DFT results

orthorhombic Sr3Ni2In3 (No. 63) | r²SCAN | bulk modulus B 42 GPa
tetragonal AgPN2 (No. 122) | HSE | magnetic moment 0.00 μ_B/atom
monoclinic YSc5N6 (No. 12) | r²SCAN | enthalpy of formation -2.11 eV/atom
cubic Sc4C3 (No. 220), temperature: 1600 | PET-MAD, by classical dynamics at 300 K | linear expansion coefficient α at 300 K from uMLIP molecular dynamics 11.4 ppm/°C